crystal  space group  system  functional  remark  result
ordered RbO₂I₀.₂₅Cl₀.₇₅  Imm2  +2% strain along the [010] axis, no transverse cell relaxation  DFT (r2SCAN)  -  direction-averaged hole mass mh (harmonic mean) 1.816 mₑ; E_strained − E_unstrained 0.532 meV per atom; uniaxial stress σ (positive in tension) 0.666 GPa
HP1-SiS₂  -  -  rev-vdW-DF2  -  direction-averaged hole mass mh (harmonic mean) 1.413 mₑ
KB2BiO6  R-3  -  DFT (LDA)  doubtful  direction-averaged hole mass mh (harmonic mean) 3.974 mₑ
HfPt2SSe5  Cm  -  OFR2  -  direction-averaged hole mass mh (harmonic mean) 1.062 mₑ
C₃₈H₂₂  P2₁/c  -  rVV10  doubtful: the cell isn't fully relaxed  direction-averaged hole mass mh (harmonic mean) 2.912 mₑ
Hf3Br2Cl4  P3m1  -1.5% biaxial strain in the (0001) plane  rev-vdW-DF2  -  direction-averaged hole mass mh (harmonic mean) 0.542 mₑ; E_strained − E_unstrained 5.769 meV per atom; direction-averaged in-plane stress σip (positive for tension) -2.659 GPa
Li₂RbBrCl₂  Immm  -  DFT (PBEsol)  doubtful  direction-averaged hole mass mh (harmonic mean) 1.396 mₑ
ordered GeS₀.₅Se₁.₅  Cm  -  r2SCAN+rVV10  -  direction-averaged hole mass mh (harmonic mean) 1.547 mₑ
HP-Bi2O3  P31c  -  r2SCAN+rVV10  -  direction-averaged hole mass mh (harmonic mean) 1.093 mₑ
Al₄ZnAs₄Te  R3m  -  vdW-DF  -  direction-averaged hole mass mh (harmonic mean) 0.324 mₑ
CH₃N₃O₂Se  P1̄  -  SG4  doubtful  direction-averaged hole mass mh (harmonic mean) 4.036 mₑ
ordered Cs₃OCl₀.₅Br₀.₅  Cmmm  -  DFT (r2SCAN)  -  direction-averaged hole mass mh (harmonic mean) 1.230 mₑ